* Al(N(CH3)2)3Cl(ad) → Al(N(CH3)2)3(ad) + Cl(ad) on NiAl(100) (Al-terminated): RPBE//rev-vdW-DF2 (remark: this method puts whole depositions too far uphill) Δ_rE for separately adsorbed species -0.57 eV
* bare α-quartz SiO2(0001), closed by siloxane bridges, etch step (*O)3SiF + H2O(g) → (*O)2SiF(OH) + *OH (H2O breaking the Si-O back bond; once the site has reacted with 1 HF), 1.44 nm² cell: r2SCAN+rVV10 (remark: charges from the smooth valence density) Bader charge Q_B (reacting Si, TS) 3.27 e, Bader charge Q_B (reacting H, TS) 0.66 e
* Zr2Al2O7 in non-crystalline form, reaction Zr-O + H2 → Zr-H + H-O of one molecule with one Zr-O bond, at one 2.23 Å bond picked for a low transition state, with the attacked Zr bonded to 7 O, and the leaving O to 3 Zr at angles of 87° and 146° to the bond: r2SCAN+rVV10 (remark: not checked against measurements; a learned potential made the glass; other bonds change too; the search is unsure in glasses with a metal) initial-state energy (molecule next to the bond) referenced to the free gas and the bare glass 0.62 eV
* aqueous oxidation of the Ge-Ge bond of Ge(OGeH3)2(GeH3)-GeH3 (a cluster model of germanium under its native oxide) by peracetic acid, 3 further explicit waters, etchant at 1 mol/L, multistep oxidation: LC-ωPBE-D3(BJ)/SMD//B3LYP-D4 (remark: this method missed its lab check; ωB97M-V's barriers for Ge and SiGe are far above those from measured etch rates) ΔG‡ at 25 °C (maximum rise in G from the reactants or any prior minimum) 121.9 kJ mol⁻¹, lg(k/s⁻¹) per bond from Eyring theory at 25 °C and c(etchant) = 1 mol/L -8.6
* N2H4* on dmpd-precovered Ru(10-15) (1.2 dmpd/nm²), 1.69 nm² cell, dmpd: 2,4-dimethylpentadienyl: optB88-vdW//rev-vdW-DF2 (remark: the same calculation in rev-vdW-DF2 missed its lab check on clean surfaces) energy of adsorption (negative = exothermic) -1.70 eV
* hexagonal GaN, B_Ga–Al_Ga, charge +1, spin 1/2, about Cs symmetry, nucleus: Ga with 4 N at 1.93 to 1.95 Å, 1.94 Å from the atom with the most spin, mean of 2 alike: PBEsol on HSE06 geometries (remark: the isotropic part lacks core polarization) ⁶⁹Ga isotropic hyperfine coupling -77.5 MHz, axial hyperfine coupling constant b of ⁶⁹Ga (with A∥ = a + 2b) 2.21 MHz
* germanium Ge-Ge bond oxidation (aqueous, oxidizer H2O2, cluster model Ge(OH)2F-GeH3), 3 further explicit waters, etchant at 1 mol/L, multistep oxidation: PBE0-D3(BJ)/SMD//B3LYP-D4 (remark: this method missed its lab check; the change with temperature is unreliable; ωB97M-V's barriers for Ge and SiGe are far above those from measured etch rates) lg(k/s⁻¹) per bond from Eyring theory at 80 °C and c(etchant) = 1 mol/L -3.5
* single copper adatom on the (0001) surface of cobalt with quarter-monolayer carbon coverage: RPBE (remark: the added element's arrangement is assumed) adatom–C bond length (shortest) at the lowest-barrier diffusion transition state 2.00 angstrom, q_Bader at the saddle point of the easiest hop 0.39 e
* gaseous SbMe2(tBu), name: (tert-butyl)dimethylantimony: binary-encounter-Bethe (BEB) theory on Hartree-Fock orbitals with an ωB97M-V threshold (remark: this method missed its lab check) maximum total EI cross section 21.3 Å²
* Si0.5Ge0.5(100)-(2×1), with one Cl on each dimer atom, N atom (in FN; bonded to F, and to Si and Ge of the surface) of reacted NF3 (split into FN (on Ge and Si), F (on Si) and F (on Ge)), coverage 0.82 per nm²: r2SCAN+rVV10 (remark: one random arrangement of the alloy; other products may be lower) N-F bond distance 1.45 angstrom, r(N_ads–Si_surf) 1.73 angstrom, r(N_ads–Ge_surf) 1.85 angstrom, vertical distance above the highest heavy atom of the adsorbate-free surface -1.6 angstrom
* R3m phase of InGaZnO4 with silicon impurities occupying 4% of the zinc lattice sites (4.9×10²⁰ per cm³), crystal with Ga and Zn in separate layers, periodic array of neutral dopants, at the undoped r2SCAN lattice, site symmetry m, no spin-orbit coupling: DFT (r2SCAN) (remark: not checked against measurements) energy shift of the top of the valence band on doping, with the cores of the host atoms lined up -0.014 eV, unfolded spectral weight of the valence band maximum 82 %, projection of the VBM state onto Si 0.0 %, doping-induced conduction band edge shift (aligned at the host cores) -0.046 eV, CBM spectral weight 99 %, Si share of the CB edge 0.2 %
* 2H-AlN, Be_Al defect, net spin 1 μB at charge 0 and 0 μB at charge -1: DD-r2SCAN + one-dimensional multiphonon theory with HSE06 coupling (remark: from an extrapolated curve; near or past the s-wave limit, so it only shows fast capture; such values missed their lab check badly, and real capture can be far faster) direct multiphonon hole capture cross-section at 300 K, charge state -1 1.3e-12 cm²